[DD-RSH-CAM] ZnAl2O4 spinel (space group Fd-3m): theoretical largest energy gap near the Fermi level = 8.121 eV, theoretical energy gap between occupied and unoccupied states = 8.121 eV